Computed values

At the PET-OMat-S+D3(BJ) (machine-learned potential) level, a (100)-oriented surface of MgCd4S5 (space group I-4m2, tetragonal) (6.2 Å slab) shows a surface energy of 0.62 J m⁻².
According to AM05, a (10-10)-oriented surface of Sr2CaAg6 (space group P6/mmm, hexagonal) (14.1 Å slab) (remark: doubtful: it includes the strain energy of another functional's geometry) has a surface energy of 0.85 J m⁻².
At the PET-OMAD-S (machine-learned potential) level, a (101)-oriented surface of VMo2B2 (space group P4/mbm, tetragonal) (9.6 Å slab) shows a surface energy of 3.70 J m⁻².
At the PBEsol level, a (100)-oriented surface of ramsdellite-type titanium(IV) oxide (4.7 Å slab) shows a surface energy of 0.55 J m⁻². In the lab, TiO2 (rutile, P42/mnm) shows a mean surface energy of 2.2 J/m² (anhydrous surface).
According to HSE06, a (110)-oriented surface of NiPS (space group Pca2_1, orthorhombic) (7.7 Å slab) (remark: doubtful: it includes the strain energy of another functional's geometry) has a surface energy of 0.70 J m⁻².
According to HSE06, a (11-20)-oriented surface of RuCo2Ni2Al5 (space group Cm, monoclinic) (8.1 Å slab) (remark: doubtful: it includes the strain energy of another functional's geometry) has a surface energy of 2.03 J m⁻².
At the PBEsol level, a (010)-oriented surface of fergusonite terbium orthoniobate (5.5 Å slab) shows a surface energy of 1.29 J m⁻².
According to r2SCAN, a (110)-oriented surface of half-Heusler MgPdSb (6.6 Å slab) has a surface energy of 0.99 J m⁻².